compound, symmetry, system, functional, calculated E_g [eV]
NaSr2SbS4, "Cm, #8", -, HSE, 1.98
elpasolite K2NaAlH6, -, -, HSE06+D3, 3.74
antifluorite K2PdCl6, -, -, G0W0 with spin-orbit coupling, 3.26
WCoB, "Pnma, #62", -, r²SCAN, 0.00
ScMnB2, "Pnma, #62", -, r²SCAN, 0.00
LiCa4B3N6, "Im-3m, #229", -, HSE, 3.37
Tl2CdAs2Te5, "R3m, #160", -, HSE, 0.53
La3AcTe2, "I4mm, #107", -, r2SCAN+rVV10, 0.00
Ca4Ga3Te, "Cmcm, #63", -, r²SCAN, 0.00
Hg3Ga2S2Br4, "P-1, #2", -, HSE, 2.98
perovskite KMgF3, Pm-3m, -, HSE, 9.43
ScInS3, "R-3, #148", -, HSE, 2.49
Ca5Sb3H, P63/mcm, no spin, HSE, 0.49
La2SnS4, "Cc, #9", -, HSE06 with spin-orbit coupling, 2.06
Pb3MgI8, "R-3m, #166", -, HSE, 3.03
Y2MgCdPb2, "Immm, #71", -, r²SCAN, 0.00